First-principles data

| crystal | case | functional | remark | result |
|---|---|---|---|---|
| OH-terminated amorphous Ta2O5 (4.7 OH nm⁻²) | tricarbonyl(1,3-cyclohexadiene)ruthenium adsorbed, 1.27 nm² cell | transition-state theory on rev-vdW-DF2//r2SCAN+rVV10 | not checked against measurements; one patch of a glass that a learned potential made; the slab has a lower form | activation energy for molecular desorption from the Arrhenius equation at 250 °C 0.83 eV; log10[k_des,mol (s⁻¹)] at 150 °C 8.4; log10[k_des,mol (s⁻¹)] at 250 °C 10.3; log10[k_des,mol (s⁻¹)] at 350 °C 11.6; log10[k_des,mol (s⁻¹)] at 450 °C 12.4 |
| amorphous Si3N4 with 4.3 NH2 and 4.3 NH per nm² | RuO4 adsorbed on a full inhibitor layer of 2,2,6,6-tetramethyl-3,5-heptanedione (enol) (bound by Hthd + NH2* → C11H19O2* + NH3; 1.7 per nm²), less one molecule per cell,, 1.16 nm² cell | transition-state theory on optB88-vdW//r2SCAN+rVV10 | not checked against measurements; one patch of a glass that a learned potential made; the reference layer relaxed to a lower form; the slab has a lower form; with estimated vibrations | activation energy for molecular desorption from the Arrhenius equation at 250 °C 0.78 eV; log10[k_des,mol (s⁻¹)] at 150 °C 6.1; log10[k_des,mol (s⁻¹)] at 250 °C 7.9; log10[k_des,mol (s⁻¹)] at 350 °C 9.1 |
| amorphous SiO2 with 4.1 OH per nm² | tricarbonyl(cycloheptatriene)molybdenum adsorbed on a full inhibitor layer of butylphosphonic acid (bound by BuPO3H2 + OH* → PC4H10O3* + H2O; 3.4 per nm²), 1.45 nm² cell | transition-state theory on ωB97M-V//r2SCAN+rVV10 | not checked against measurements; one patch of a glass that a learned potential made; the slab has a lower form; with estimated vibrations | activation energy for molecular desorption from the Arrhenius equation at 250 °C 0.60 eV; log10[k_des,mol (s⁻¹)] at 150 °C 10.8; log10[k_des,mol (s⁻¹)] at 250 °C 12.2; log10[k_des,mol (s⁻¹)] at 350 °C 13.1 |
| clean (110) surface of tungsten | MoCl5 adsorbed on a full inhibitor layer of butylphosphonic acid (bound by BuPO3H2 → PC4H10O3* + ½ H2; 5.4 per nm²), less one molecule per cell,, 1.48 nm² cell | transition-state theory on r2SCAN+rVV10 | not checked against measurements; the adsorbed precursor is ionized, so this holds only at about one per cell; the reference layer relaxed to a lower form; with estimated vibrations | activation energy for molecular desorption from the Arrhenius equation at 400 °C 2.51 eV; log10 of the attempt frequency for molecular desorption in s⁻¹ at 400 °C 16.8; log10[k_des,mol (s⁻¹)] at 250 °C -7.4; log10[k_des,mol (s⁻¹)] at 400 °C -2.0; log10[k_des,mol (s⁻¹)] at 550 °C 1.4 |
| OH-terminated amorphous Al2O3 (7.2 OH nm⁻²) | RuO4 adsorbed, 1.11 nm² cell | transition-state theory on HSE06-D3(BJ)//r2SCAN+rVV10 | not checked against measurements; includes a surface proton's move; one patch of a glass that a learned potential made; the slab has a lower form | activation energy for molecular desorption from the Arrhenius equation at 250 °C 0.79 eV; log10[k_des,mol (s⁻¹)] at 150 °C 6.5; log10[k_des,mol (s⁻¹)] at 250 °C 8.3; log10[k_des,mol (s⁻¹)] at 350 °C 9.5; log10[k_des,mol (s⁻¹)] at 450 °C 10.4 |
| bare Mo(110) | MoO2Cl2 adsorbed on a full inhibitor layer of CF3COOH (bound by CF3COOH → C2OF3* + O* + ½ H2; 3.9 per nm²), less one molecule per cell,, 1.54 nm² cell | transition-state theory on optB88-vdW//r2SCAN+rVV10 | not checked against measurements; with estimated vibrations | activation energy for molecular desorption from the Arrhenius equation at 400 °C 1.85 eV; log10[k_des,mol (s⁻¹)] at 250 °C 0.3; log10[k_des,mol (s⁻¹)] at 400 °C 4.4; log10[k_des,mol (s⁻¹)] at 550 °C 6.8 |
| OH-terminated amorphous HfO2 (6.7 OH nm⁻²) | bis(ethylcyclopentadienyl)ruthenium adsorbed on a full inhibitor layer of butylphosphonic acid (bound by BuPO3H2 + OH* → PC4H10O3* + H2O; 3.3 per nm²), less one molecule per cell,, 1.19 nm² cell | transition-state theory on r2SCAN+rVV10 | not checked against measurements; one patch of a glass that a learned potential made; with estimated vibrations | activation energy for molecular desorption from the Arrhenius equation at 250 °C 1.29 eV; log10 of the attempt frequency for molecular desorption in s⁻¹ at 250 °C 18.2; log10[k_des,mol (s⁻¹)] at 150 °C 2.8; log10[k_des,mol (s⁻¹)] at 250 °C 5.8; log10[k_des,mol (s⁻¹)] at 350 °C 7.8 |
| hydroxylated monoclinic ZrO2(-111) with 4.5 bridging OH nm⁻² | butylphosphonic acid adsorbed, 1.33 nm² cell | transition-state theory on optB88-vdW//r2SCAN+rVV10 | not checked against measurements; includes a rearrangement of the surface | activation energy for molecular desorption from the Arrhenius equation at 250 °C 2.42 eV; log10[k_des,mol (s⁻¹)] at 150 °C -8.4; log10[k_des,mol (s⁻¹)] at 250 °C -2.9; log10[k_des,mol (s⁻¹)] at 350 °C 0.9; log10[k_des,mol (s⁻¹)] at 450 °C 3.5 |
| Cu2O(100) with a bridging OH density of 5.6 nm⁻², as a model of the native oxide on Cu | MoCl5 adsorbed, 1.43 nm² cell | transition-state theory on rev-vdW-DF2//r2SCAN+rVV10 | not checked against measurements; an electron probably moves on adsorption; includes a rearrangement of the surface | activation energy for molecular desorption from the Arrhenius equation at 250 °C 1.76 eV; log10[k_des,mol (s⁻¹)] at 150 °C -3.4; log10[k_des,mol (s⁻¹)] at 250 °C 0.6; log10[k_des,mol (s⁻¹)] at 350 °C 3.3; log10[k_des,mol (s⁻¹)] at 450 °C 5.2 |
| AlN(0001), with NH2 on three in four of the top Al atoms and NH3 on the rest | (benzene)(1,3-cyclohexadiene)ruthenium adsorbed, 1.00 nm² cell | transition-state theory on ωB97M-V//r2SCAN+rVV10 | not checked against measurements; the polar slab has an unscreened field | activation energy for molecular desorption from the Arrhenius equation at 250 °C 0.63 eV; log10[k_des,mol (s⁻¹)] at 150 °C 9.7; log10[k_des,mol (s⁻¹)] at 250 °C 11.2; log10[k_des,mol (s⁻¹)] at 350 °C 12.1; log10[k_des,mol (s⁻¹)] at 450 °C 12.8 |
| OH-terminated wz-CoO(0001), 5.7 bridge-bonded OH per nm², a model for cobalt's native oxide | MoF6 adsorbed, 1.40 nm² cell | transition-state theory on r2SCAN+rVV10 | not checked against measurements; includes a rearrangement of the surface | activation energy for molecular desorption from the Arrhenius equation at 250 °C 3.02 eV; log10 of the attempt frequency for molecular desorption in s⁻¹ at 250 °C 17.2; log10[k_des,mol (s⁻¹)] at 150 °C -18.8; log10[k_des,mol (s⁻¹)] at 250 °C -11.9; log10[k_des,mol (s⁻¹)] at 350 °C -7.2; log10[k_des,mol (s⁻¹)] at 450 °C -3.9 |
| bare Cu(111) | MoCl5 adsorbed on a full inhibitor layer of acetylacetone (enol) (bound by Hacac → C5H7O2* + ½ H2; 2.7 per nm²), less one molecule per cell,, 1.48 nm² cell | transition-state theory on rev-vdW-DF2//r2SCAN+rVV10 | not checked against measurements; with estimated vibrations | activation energy for molecular desorption from the Arrhenius equation at 400 °C 2.95 eV; log10[k_des,mol (s⁻¹)] at 250 °C -10.8; log10[k_des,mol (s⁻¹)] at 400 °C -4.4; log10[k_des,mol (s⁻¹)] at 550 °C -0.4 |
| OH-terminated amorphous TiO2 (4.1 OH nm⁻²) | MoCl5 adsorbed on a full inhibitor layer of trimethoxy(propyl)silane (bound by Si(nPr)(OMe)3 + H* → SiC5H13O2* + CH4O; 2.0 per nm²), less one molecule per cell,, 1.46 nm² cell | transition-state theory on rev-vdW-DF2//r2SCAN+rVV10 | not checked against measurements; one patch of a glass that a learned potential made; with estimated vibrations | activation energy for molecular desorption from the Arrhenius equation at 400 °C 1.31 eV; log10[k_des,mol (s⁻¹)] at 250 °C 5.1; log10[k_des,mol (s⁻¹)] at 400 °C 8.0; log10[k_des,mol (s⁻¹)] at 550 °C 9.7 |
| clean (111) surface of platinum | HfCl4 adsorbed on a full inhibitor layer of acetylacetone (enol) (bound by Hacac → C5H7O2* + ½ H2; 2.4 per nm²), less one molecule per cell,, 1.67 nm² cell | transition-state theory on rev-vdW-DF2//r2SCAN+rVV10 | not checked against measurements; with estimated vibrations | activation energy for molecular desorption from the Arrhenius equation at 250 °C 1.59 eV; log10[k_des,mol (s⁻¹)] at 150 °C -1.8; log10[k_des,mol (s⁻¹)] at 250 °C 1.9; log10[k_des,mol (s⁻¹)] at 350 °C 4.3 |
| native-oxide model for ruthenium consisting of a disordered RuO2 layer on Ru(0001) with 3.8 OH per square nanometre | HfCl4 adsorbed on a full inhibitor layer of acetic acid (bound by AcOH + OH* → C2H3O2* + H2O; 3.8 per nm²), 1.57 nm² cell | transition-state theory on r2SCAN+rVV10 | not checked against measurements; one patch of a glass that a learned potential made; with estimated vibrations | activation energy for molecular desorption from the Arrhenius equation at 250 °C 2.02 eV; log10 of the attempt frequency for molecular desorption in s⁻¹ at 250 °C 18.7; log10[k_des,mol (s⁻¹)] at 150 °C -5.4; log10[k_des,mol (s⁻¹)] at 250 °C -0.7; log10[k_des,mol (s⁻¹)] at 350 °C 2.4 |
| amorphous Si2N2O with 1.7 NH2, 3.4 OH and 3.4 NH per nm² | RuO4 adsorbed, 1.18 nm² cell | transition-state theory on optB88-vdW//r2SCAN+rVV10 | not checked against measurements; an electron probably moves on adsorption; one patch of a glass that a learned potential made; the slab has a lower form | activation energy for molecular desorption from the Arrhenius equation at 250 °C 0.46 eV; log10[k_des,mol (s⁻¹)] at 150 °C 9.8; log10[k_des,mol (s⁻¹)] at 250 °C 10.9; log10[k_des,mol (s⁻¹)] at 350 °C 11.5; log10[k_des,mol (s⁻¹)] at 450 °C 12.0 |
| clean (0001) surface of ruthenium | (cyclopentadienyl)tris(dimethylamido)hafnium adsorbed on a full inhibitor layer of benzenethiol (bound by PhSH → C6H5* + S* + ½ H2; 1.9 per nm²), less one molecule per cell,, 1.57 nm² cell | transition-state theory on rev-vdW-DF2//r2SCAN+rVV10 | not checked against measurements; with estimated vibrations | activation energy for molecular desorption from the Arrhenius equation at 250 °C 1.94 eV; log10[k_des,mol (s⁻¹)] at 150 °C 0.8; log10[k_des,mol (s⁻¹)] at 250 °C 5.2; log10[k_des,mol (s⁻¹)] at 350 °C 8.2 |
| amorphous WO3, OH coverage 4.1 nm⁻² (native WOx model) | acetylacetone (enol) adsorbed, 1.46 nm² cell | transition-state theory on rev-vdW-DF2//r2SCAN+rVV10 | not checked against measurements; one patch of a glass that a learned potential made | activation energy for molecular desorption from the Arrhenius equation at 250 °C 0.78 eV; log10[k_des,mol (s⁻¹)] at 150 °C 9.4; log10[k_des,mol (s⁻¹)] at 250 °C 11.2; log10[k_des,mol (s⁻¹)] at 350 °C 12.4 |
| bare TiN(100) | bis(ethylcyclopentadienyl)ruthenium adsorbed on a full inhibitor layer of thiophene (bound by thiophene → C4H3S* + ½ H2; 3.9 per nm²), 1.78 nm² cell | transition-state theory on rev-vdW-DF2//r2SCAN+rVV10 | not checked against measurements; with estimated vibrations | activation energy for molecular desorption from the Arrhenius equation at 250 °C 0.68 eV; log10[k_des,mol (s⁻¹)] at 150 °C 10.1; log10[k_des,mol (s⁻¹)] at 250 °C 11.6; log10[k_des,mol (s⁻¹)] at 350 °C 12.7 |